Simulation summary

formula & case & functional & remark & core-level Hf 4f7/2 binding-energy shift (relative to the substrate's own line) [eV] \\
\hline
hydroxylated m-HfO$_2$($\bar{1}$11) termination (per nm²: 2.3 terminal OH, 2.3 μ-OH, 2.3 H$_2$O) & Hf atom (in C12H33HfN4; bonded to 4 N, and to 2 O of the surface) of reacted Hf(NEtMe)4 (turned into C12H33HfN4 (with H from the slab, on Hf and O)), at a coverage of 0.76/nm² & PBEsol ΔSCF on r2SCAN+rVV10 geometries & its lab check passed, but had no case like this; other products may be lower; less sure for a transition metal in a compound & -0.15 \\